formula & case & functional & remark & result \\
\hline
elementary step H$_{2}$O(ads) + I(ads) → HI(ads) + OH(ads) on tetragonal MoSi$_{2}$(110) (Mo/Si termination) & - & rev-vdW-DF2 & - & breaking O-H bond distance at the TS 1.68 Å; H···I distance in the TS geometry (bond making) 1.71 Å; magnitude of the TS imaginary frequency with the slab atoms held fixed 116 1/cm; net Bader charge of the adsorbate at the transition state -0.70 e; ZPE correction to the forward barrier -0.13 eV \\
the reaction HCOOH* + F* → HCOO* + HF* on Ir(211) precovered with 12.8 F per nm² & 1.09 nm² cell & rev-vdW-DF2 & the layer rearranges into a higher form than its reference, and a lower one may exist & breaking O-H bond distance at the TS 2.06 Å; H···F distance in the TS geometry (bond making) 0.97 Å; magnitude of the TS imaginary frequency with the slab atoms held fixed 375 1/cm; net Bader charge of the adsorbate at the transition state -0.27 e; ZPE correction to the forward barrier -0.08 eV \\